Simulation summary

Measurements on Co (Fm-3m) find a mean surface energy of 2.282 J/m² (high temperature, near melting point). The (112) surface of Co (space group Fm-3m) (unreconstructed, vicinal to (111)) was studied in LDA on rescaled PBEsol geometries (remark: not checked against measurements), where its surface energy equals 3.15 J/m2. Within HSE06 ΔSCF on r2SCAN geometries, N_O-Sr_Hf in ordered Hf0.5Zr0.5O2 (space group Pc) (polar orthorhombic phase, Hf and Zr in alternate (001) planes, charge -1, on the O site with 2 Hf at 2.12 to 2.24 Å and 2 Zr at 2.15 to 2.26 Å, atom: N with 1 O at 1.53 Å, 1 Hf at 2.12 Å, 2 Zr at 2.12 to 2.37 Å and 1 Sr at 2.53 Å, part of the defect) (remark: such values missed their lab check) is found to have a core-level N 1s binding-energy shift (relative to N on O's site at charge -1) of 2.85 eV. Within HSE06 (relaxed in HSE06), Cl on O's site in amorphous In-Zn oxide (In:Zn = 1:2) (at an O site originally bonded to Zn at 1.96 Å, Zn at 2.03 Å, In at 2.06 Å, In at 2.46 Å) (remark: a learned potential made the glass; not checked against measurements; one site in one model; includes a lasting rearrangement of the glass) is found to have a reaction energy of filling the O vacancy (negative if favourable) (from ½Cl2, charge 0 when empty and +1 when filled, Fermi level at the conduction band minimum) of -1.46 eV and a reaction energy of filling the O vacancy (negative if favourable) (from ½Cl2, charge +2 when empty and +1 when filled, Fermi level at the conduction band minimum) of -3.40 eV. Within rev-vdW-DF2, the transition state for diffusion of S into the Al-terminated Al3Ti(110) surface (1.4 S atoms/nm², between its most stable site on the surface and that 2.15 to 5 Å deep) (remark: the saddle leads to a state with a displaced host atom) is found to have a vibrational frequency of S in the fixed host (lower of two modes across the path) of 257 cm⁻¹ and a vibrational frequency of S in the fixed host (higher of two modes across the path) of 371 cm⁻¹.